{"formula": "Rb₃Mo₂Cl₉", "sg": "P6₃/mmc", "xc": "r2SCAN+U+rVV10", "largest sphere-integrated spin magnetic moment [Bohr magnetons]": 2.03, "min E(other magnetic orders) − min E(altermagnetic orders) [meV per magnetic atom]": -2.9}
{"formula": "InCrS₂", "sg": "Cm", "xc": "r²SCAN", "⟨V_Bader⟩(In) [Å3]": 29.1, "⟨V_Bader⟩(Cr) [Å3]": 9.6, "⟨V_Bader⟩(S) [Å3]": 24.0}
{"formula": "C₁₀H₁₂Cl₂O₄", "sg": "P2₁/c", "xc": "r2SCAN+rVV10", "shortest C–H bond length [angstrom]": 1.08, "shortest C–O bond length [angstrom]": 1.22, "shortest C–Cl bond length [angstrom]": 1.81}
{"formula": "MnNiRhIn", "sg": "F-43m", "xc": "r²SCAN", "plasma frequency [eV]": 5.69, "root-mean-square Fermi velocity [×10⁵ m/s]": 8.26, "ρ·λ [×10⁻¹⁶ Ω m²]": 13.5, "transport spin polarization [%]": 84}